First-principles data

At the DFT-PBE level, MnFe2 (C2/m) shows a DOS near EF (about ±0.4 eV) of 1.095 states/eV per atom and a highest spin magnetic moment among all atomic sites of 1.461 μB. According to DFT (r2SCAN), simple cubic Sn has a DOS near EF (about ±0.4 eV) of 0.534 states/eV per atom. At the DFT-PBE level, cubic NiCr2Se4 (Fd-3m) ([001] axis strained uniaxially by -0.75%) (remark: doubtful) shows a DOS near EF (about ±0.4 eV) of 0.549 states/eV per atom, a spin polarization near the Fermi level of 56.56 %, a highest spin magnetic moment among all atomic sites of 2.777 μB, an E(ε) − E(0) of 0.184 meV atom⁻¹ and a σ (uniaxial, tension positive) of -0.401 GPa. At the DFT-PBE level, Si6CSn5 (Cm) (+2.4% uniaxial strain along [100]) shows a DOS near EF (about ±0.4 eV) of 0.381 states/eV per atom, an E(ε) − E(0) of 0.690 meV atom⁻¹ and a σ (uniaxial, tension positive) of 0.408 GPa. According to rev-vdW-DF2, orthorhombic As3Al2B3N8 (Pmm2) has a DOS near EF (about ±0.4 eV) of 0.253 states/eV per atom. At the DFT-PBE level, RuPd2NiSi8 (Cm) shows a DOS near EF (about ±0.4 eV) of 0.268 states/eV per atom. According to DFT-PBEsol, Hf2ZrNbO8 (Amm2) (+0.75% uniaxial strain along [100]) (remark: doubtful) has a DOS near EF (about ±0.4 eV) of 0.304 states/eV per atom. At the GFN1-xTB (tight binding) level, SbB7N8 (Amm2) shows a DOS near EF (about ±0.4 eV) of 0.231 states/eV per atom. According to DFT (r2SCAN), trigonal PbSi3C2Ge2 (P3m1) has a DOS near EF (about ±0.4 eV) of 0.234 states/eV per atom. At the DFT-PBEsol level, spinel Cr3O4 (Fd-3m) (external pressure of 8 GPa) shows a DOS near EF (about ±0.4 eV) of 0.371 states/eV per atom, a spin polarization near the Fermi level of -82.60 % and a highest spin magnetic moment among all atomic sites of 2.561 μB. According to PW91, Ti2Al3C4 (P63/mmc) (on the lattice of Zr2Al3C4) has a DOS near EF (about ±0.4 eV) of 0.189 states/eV per atom. At the DFT-PBE level, tetragonal FeYAsS (P4/nmm) (opposite spins on successive (001) layers) shows a DOS near EF (about ±0.4 eV) of 0.596 states/eV per atom, a highest spin magnetic moment among all atomic sites of 1.919 μB and a relative energy vs. the run started from ferromagnetic order of 2.07 meV per Fe atom.